First-principles data

r²SCAN+rVV10 run on a shorted capacitor of tetragonal (P4mm) PbTiO3 (001) between Cu(001) electrodes, 16 cation planes thick, ending in TiO2 below and PbO above, fcc Cu strained to fit the film, abrupt single-domain model, polarized toward the top interface, reached by spontaneous reversal from the opposite polarity, at the interface that the polarization points away from (remark: not checked against measurements; the electrode is strained by up to 8.7%; the film reconstructed here) finished: 2D density of O(film)···Cu(electrode) close contacts = 13.3 per nm², d_min(O_film–Cu_electrode) = 1.92 angstrom, average contact length d_avg from oxygen in the film to copper in the electrode = 1.92 angstrom, 2D density of Ti(film)···Cu(electrode) close contacts = 26.6 per nm², d_min(Ti_film–Cu_electrode) = 2.97 angstrom, average contact length d_avg from titanium in the film to copper in the electrode = 2.97 angstrom